Formula; Space group; System; Theory; Remark; Result
interstitially incorporated Ir in amorphous ZnSnO3; -; +3 charge state, Fermi level at the middle of the gap, averaged over supercells using the most stable site in each; DD-PBE0 on r²SCAN geometries; "not checked against measurements; a learned potential made the glass"; dissolution energy with respect to a free Ir atom -6.99 eV
TaN; P-62m; interstitial Si; PBEsol on r²SCAN geometries; "not checked against measurements; may not be converged with the cell's size; it pushes an atom of N off its site"; heat of solution of Si from bulk silicon 6.39 eV
Ta2N; P-3m1; freestanding [0001]-oriented nanowire, 0.79 nm in diameter,, 18 atoms per unit cell, composition Ta12N6, T = 300 K, transport along the wire axis; DFT (r2SCAN); "not checked against measurements; magnetic here, unlike the bulk, perhaps spuriously; very sensitive to the Fermi level"; "ballistic conductance at E − EF = -0.2 eV 1.17 G₀; ballistic conductance at E − EF = -0.1 eV 1.01 G₀; ballistic conductance at E − EF = +0.1 eV 0.777 G₀; ballistic conductance at E − EF = +0.2 eV 1.16 G₀"
Ni2Al3; P-3m1; free-standing 1.4 nm thick (11-20) film, 7 atomic layers, 300 K, current along [1-100]; PBEsol on rescaled r²SCAN geometries; not checked against measurements; "Sharvin conductance per unit width with EF shifted by -0.2 eV 10.9 G₀/nm; Sharvin conductance per unit width with EF shifted by -0.1 eV 10.7 G₀/nm; Sharvin conductance per unit width with EF shifted by +0.1 eV 10.3 G₀/nm; Sharvin conductance per unit width with EF shifted by +0.2 eV 10.6 G₀/nm"
amorphous InZnO_x (In/Zn = 1/2); -; O atom (neighbours Zn at 1.95 Å (which has 4 O), Zn at 1.96 Å (4 O), In at 2.09 Å (5 O), Zn at 2.14 Å (4 O)), defect-free, melt-quenched sample 7, broadened by 1 eV, energy scale aligned to the experimental peak of ZnO; r²SCAN with a full core hole; "such values missed their lab check; a learned potential made the glass"; "photon energy at which the O K-edge absorption cross section first reaches 0.25 Mb 531.92 eV; centre of gravity of the oxygen K-edge X-ray absorption spectrum over 528–548 eV 538.46 eV; O K-edge NEXAFS peak position (1st of 3) 534.0 eV; absorption peak position E_peak at the O K edge (peak 2 of 3) 535.3 eV; energy of the 3rd of 3 absorption maxima at the oxygen K edge 538.6 eV"
(101) surface of α-cristobalite SiO2 with 4.9 Q³ silanols/nm²; -; "band of the bend of OH bonded to Si (mixed with the Si-O stretch of OH bonded to Si; one mode per cell) at the reacting site after the step O-HfCl3* + H2Se → O-HfCl2(SeH)* + HCl (earlier: HfCl4 binds at O-H and loses Cl as HCl), cell covering 1.6 square nanometres"; r²SCAN+rVV10; "such values missed their lab check in r2SCAN+rVV10; the product may have lower forms"; wave number (harmonic) 1006 cm^-1
HfZrO4; Pc; C-H pair (C(O)–H(i)), on the O sublattice with 2 Hf and 1 Zr neighbours, average bond length 2.11 Å, total magnetization 1 μB for q = 0 and 0 μB for q = -1, in a metastable structure at q = -1; hybrid DFT (HSE06); "one charge is never the lowest (negative U); the host also self-traps holes; such barriers missed their lab check, and real ones can be far lower"; hole capture barrier from Marcus theory (initial charge state -1) 0.61 eV
the gas-phase ligand exchange TaCl5 + Ga(CH3)3 → Ta(CH3)Cl4 + Ga(CH3)2Cl; -; -; r²SCAN-D4//ωB97X-D3(BJ); not checked against measurements; relative enthalpy ΔH of the singlet TS in step 1 of 2 at 298 K (separated reactants as zero) -18.9 kJ/mol
wurtzite AlN; P6_3mc; Ga-Li pair (Ga(Al)–Li(Al)), charge 0, spin 1, about Cs symmetry, nucleus: N with 3 Al at 1.89 to 1.92 Å and 1 Li at 2.21 Å, with the most spin; hybrid DFT (HSE06); -; "¹⁴N principal hyperfine coupling constant (smallest in magnitude) -7.22 MHz; principal component of A(¹⁴N) with the second-largest magnitude -7.48 MHz; largest-magnitude principal component of the nitrogen-14 hyperfine interaction 45.1 MHz; core contribution to A_iso(¹⁴N) -17.3 MHz"
the reaction Co(acac)2* → Co(CH3C(O)CHC(CH2)O)(acac)* + H* on Si-terminated CoSi2(111) precovered with 2.7 N(CH3)2 per nm²; -; 1.49 nm² cell, acac: acetylacetonate; RPBE//rev-vdW-DF2; -; "ETS − E(gas-phase reactant) 2.27 eV; ETS(covered) − ETS(clean), both relative to the gas phase 1.23 eV"
MgCl2(10-14); -; reaction Mg(SMe2)* + 2 Cl* → Mg vacancy + MgCl2(SMe2)(g) at a top Mg atom (originally bonded to 5 Cl), 1.56 nm² cell; r²SCAN+rVV10; not checked against measurements; energy to desorb the etch product 3.26 eV
gas-phase silylation reaction RuOF4 + SiHCl3 → RuO(SiCl3)F3 + HF; -; -; ωB97X-D3(BJ); a species has a lower, rearranged form; "d(Ru–Si) of the new bond in the first product 2.41 Å; Mayer bond index for the Ru-Si bond formed in the first product 0.81; Ru Hirshfeld charge (first product) 0.75 e"
OH- and H-passivated Ge(100)-2×1 (one of each per dimer, OH lining one side of the row and H the other); -; "C atom (in C9H21O3Ti; bonded to 3 H and C; one of 6 alike) of the adsorbed product of the step O-H* + Ti(OiPr)4 → O-Ti(OiPr)3* + iPrOH, surface coverage 0.78 nm⁻²"; r²SCAN ΔSCF on r²SCAN+rVV10 geometries; "its lab check passed, but had no case like this; the product may have lower forms"; EB(C 1s) (adsorbate-free surface E_vac = 0, calibrated to one experimental line) 289.49 eV
Si; Fd-3m; (310)-oriented surface, 1×1 surface supercell, 18.1 Å slab, relaxed, split-plane cleavage (one atomic plane shared by both halves), Si site 1.15 Å under the top atom; DFT (r2SCAN); -; "atomic displacement along the outward surface normal from the bulk-truncated position -0.46 Å; lateral displacement relative to the bulk-terminated position 0.41 Å; partial charge from Bader analysis -0.31 e; minimum Si-Si distance 2.312 Å"
amorphous InZnO_x (In/Zn = 2/1); -; "Zn atom (bonded to 4 O; 3.53 Å from the defect) at an O vacancy holding one H (charge +1; as H on metal; the missing O was bonded to 3 In; nearest metals In at 1.7 Å, In at 2.0 Å, In at 3.3 Å, Zn at 3.5 Å and In at 3.6 Å)"; DFT (r2SCAN); "not checked against measurements; a learned potential made the glass; includes a lasting rearrangement of the glass; without the cell's charged background, about 0.2 eV higher per unit of positive charge; with the core hole its sign may differ"; "Zn 1s BE shift (initial state only) vs. mean Zn BE of the defect-free film 0.10 eV; initial-state chemical shift of the Zn 1s XPS binding energy from the same atom's defect-free value -0.21 eV"
HfO2; Pca21; Y on Hf's site next to a vacancy of O, in its lowest form at each charge; DD-r²SCAN; "its two charges lie on unlike sites or axes; not checked against measurements"; "transition level ε(0/-1) measured from the VBM 4.93 eV; pressure coefficient of ε(0/-1) − EV 5 meV/GPa; linear pressure coefficient of E_CBM − ε(0/-1) 6 meV/GPa"
In2O3 (Ia-3) with Bi on 1.56% of the In sites (4.8×10²⁰ cm⁻³); -; periodic array of neutral dopants, site beside 6 O, at the undoped r2SCAN lattice, site symmetry -3, no spin-orbit coupling; TASK on r²SCAN geometries; "not checked against measurements; another form is close in energy, and other methods may prefer it"; "change in energy on doping of the lowest level arising from the conduction band edge splitting -1.638 eV; spectral weight of the lowest sublevel of the split CBM 13 %; E(2nd-lowest split CBM level, doped) − E_CBM(undoped) 0.165 eV; spectral weight of the second-lowest level of the split conduction band edge 86 %"
clean Pd(111); -; "Si atom (in SiH; bonded to H, and to 3 Pd of the surface) of reacted SiH2I2 (split into SiH (on Pd), H (on Pd) and 2 × I (on Pd)), surface coverage 0.95 nm⁻²"; PBEsol ΔSCF on r²SCAN+rVV10 geometries; "its lab check passed, but had no case like this; other products may be lower"; Si 2p3/2 binding energy (referenced to the Fermi level, calibrated to one measured line) 99.58 eV
amorphous In-Ga-Zn oxide (In:Ga:Zn = 4:2:3); -; "In atom (neighbours O at 2.07, 2.12, 2.19, 2.26 and 2.37 Å; H at 2.06 Å; nearest metal Ga at 3.16 Å; 2.06 Å from the defect) at an O vacancy with one H 2.8 Å away (charge 0; as H on metal; the missing O was bonded to 2 In and 1 Ga; the metals nearest to the vacant site are Ga at 1.8 Å, Ga at 2.3 Å, In at 2.4 Å, Zn at 2.5 Å and In at 2.9 Å)"; DFT (r2SCAN); "not checked against measurements; a learned potential made the glass; it may ionize in a larger cell; this method's Ga and In couplings were 30 to 70% too small in two measured radicals; the isotropic part lacks core polarization; this form is never the stable one in HSE06"; "¹¹⁵In hyperfine tensor average (Axx + Ayy + Azz)/3 124 MHz; smallest-magnitude principal value of the ¹¹⁵In hyperfine tensor 112 MHz; ¹¹⁵In A-tensor principal value (middle by absolute value) 115 MHz; ¹¹⁵In hyperfine interaction along the principal axis of strongest coupling 144 MHz"
amorphous In-Ga-Zn-O (In:Ga:Zn = 1:4:1); -; Ga atom (bonded to 4 O at 1.85 to 1.87 Å), no defects, quench #5; DFT (r2SCAN); "such values missed their lab check; a learned potential made the glass"; "C_Q(⁷¹Ga) 21.6 MHz; EFG asymmetry parameter η 0.64"
amorphous Ga-Zn oxide (Ga:Zn = 5:1); -; Ga atom (bonded to 6 O at 1.90 to 2.12 Å), defect-free, quenched sample 7; HSE06 on r²SCAN geometries; "such values missed their lab check; a learned potential made the glass"; C_Q(⁷¹Ga) -15.7 MHz
amorphous Ga-Zn oxide (Ga:Zn = 1:1); -; "O atom (bonded to 1 Ga and 3 Zn; 3.43 Å from the defect) at interstitial H (charge -1; as H on metal; nearest metals Zn at 1.7 Å, Zn at 1.7 Å, Ga at 2.6 Å, Ga at 3.0 Å and Zn at 3.4 Å)"; HSE06 on r²SCAN geometries; "such values missed their lab check; a learned potential made the glass; the structure isn't a minimum in HSE06; usually not the lowest form at this charge"; ¹⁷O NMR quadrupolar coupling parameter C_Q 3.33 MHz
Si0.5Ge0.5(100)-(2×1), with one H on each dimer atom; -; etch step (*Ge)(*Si)(*SiH)GeH + H2O(g) → (*Si)(*SiH)GeH(OH) + *GeH (H2O breaking the Ge-Ge back bond), at the Ge that starts bonded to H at 1.54, Si at 2.40, Si at 2.46 and Ge at 2.44 Å, whose 2.44 Å bond breaks, 1.22 nm² cell; r²SCAN+rVV10; "not checked against measurements; one random arrangement of the alloy"; "E_ads of the reactant (negative if bound) -0.26 eV; E_rxn (product minus isolated reactants) 0.83 eV"
rutile GeO2; P4_2/mnm; Ge-site Mo, charge +1, spin 1/2, about D2h symmetry, nucleus: Mo with 6 O at 1.92 to 1.94 Å, part of the defect and with the most spin; DD-PBE0 on HSE06 geometries; -; atomic spin population (Voronoi partitioning) 0.821 electrons
B diffusion into the W(110) surface; -; 1.8 B atoms/nm², from the lowest-energy site within 2.15 Å below the surface to the lowest-energy site at a depth of 2.15–4.3 Å; BEEF-vdW + harmonic transition-state theory on rescaled rev-vdW-DF2 geometries and vibrations; not checked against measurements; "decadic logarithm of the 200 °C rate coefficient in s⁻¹ -14.6; decadic logarithm of the 300 °C rate coefficient in s⁻¹ -9.8; decadic logarithm of the 400 °C rate coefficient in s⁻¹ -6.4"
clean Al(111); -; ordered monolayer of the sulfonic acid C12H26O3S (R-SO3H → RSO3* + ½ H2, R = dodecyl), packing density 3.63 molecules/nm², 1 per supercell; rev-vdW-DF2; -; "tail gauche bond count 0 per cell; avg. no. of bonds to substrate 2 per molecule; average length of the bonds between the molecule's oxygen and surface aluminum 1.94 Å"
InP; F-43m; Cu on In's site at the P core of the 30° Shockley partial, Burgers vector 1/6⟨112⟩, line along ⟨110⟩, glide plane (111), core structure: glide set, with its core atoms paired along the line, one defect per 16.7 Å of line; DFT (r2SCAN); "this method missed its lab check in Si; includes the potential of a charged line, which depends on the cell"; "segregation energy from the bulk (charge state -2) to the dislocation core (charge state -1), Fermi level at mid-gap, sign chosen so that positive means attraction 0.56 eV; defect–dislocation binding energy for q = -1, positive for attraction 0.57 eV; defect–dislocation binding energy for q = -2, positive for attraction 0.38 eV"
amorphous In-Zn oxide (In:Zn = 1:1); -; "O atom (bonded to 3 In and 1 Zn; 3.96 Å from the defect) at interstitial H (charge +1; as a hydroxyl; nearest metals In at 2.6 Å, In at 2.6 Å, In at 2.8 Å, Zn at 2.9 Å and Zn at 3.1 Å)"; DFT (r2SCAN); "not checked against measurements; a learned potential made the glass; without the cell's charged background, about 0.2 eV higher per unit of positive charge; with the core hole its sign may differ"; "O 1s BE shift (initial state only) vs. mean O BE of the defect-free film 0.03 eV; initial-state chemical shift of the O 1s XPS binding energy from the same atom's defect-free value 0.22 eV"
zircon-type HfSiO4; -; Hf-site Bi, charge 0, spin 1/2, about D2d symmetry, nucleus: Bi with 8 O at 2.21 to 2.35 Å, part of the defect and with the most spin; DD-PBE0 on HSE06 geometries; -; atomic spin population (Voronoi partitioning) 0.271 electrons
rocksalt MgO; -; Sc-vacancy pair (Sc(Mg)–Vac(Mg)), charge +1, spin 1, about C2v symmetry, nucleus: Mg with 6 O at 2.00 to 2.23 Å, 2.23 Å from the atom with the most spin, mean of 2 alike; hybrid DFT (HSE06); HSE06, which gave the structure, may spread the hole too far; "²⁵Mg NQCC 5.51 MHz; EFG asymmetry parameter η 0.09; atomic spin population (Voronoi partitioning) 0.007 electrons; atomic s spin population ρs (PAW sphere) -0.002 electrons; p contribution to the site's PAW-sphere spin magnetisation 0.001 electrons; Nd↑ − Nd↓ in the atom's PAW sphere 0.002 electrons"
Al2SbAs; P-4m2; Al-site Rh, ordered phase of the alloy; r²SCAN+rVV10; -; "closest rhodium–arsenic distance, charge state -1 2.44 Å; displacement of Rh from the lattice site in charge state -1 0.24 Å"
amorphous In-Ga-Zn-O (In:Ga:Zn = 3:1:1); -; "O atom (bonded to 3 In; 2.91 Å from the defect) at an O vacancy (charge 0; the missing O was bonded to 4 In; nearest metals In at 1.9 Å, In at 2.3 Å, In at 2.6 Å, In at 2.6 Å and In at 2.8 Å)"; DFT (r2SCAN); "not checked against measurements; a learned potential made the glass; it may ionize in a larger cell; with the core hole its sign may differ"; "O 1s BE shift (initial state only) vs. mean O BE of the defect-free film 0.04 eV; initial-state chemical shift of the O 1s XPS binding energy from the same atom's defect-free value 0.23 eV"